First-principles data

Q: What does PET-OMAD-S (machine-learned potential) give for K2NiF4-type Ba2SnO4?
A: The bulk elastic modulus is 104 GPa.